Computed values

HSE06 predicts that a Pb-for-Au substitution in tetragonal Ra2AuInO4 [No. 123] (site fraction 1/4) (remark: doubtful: the cell's symmetry or starting geometry may have kept it from a lower structure) has a calculated largest energy gap near the Fermi level of 0.869 eV and a calculated energy gap between occupied and unoccupied states of 0.000 eV.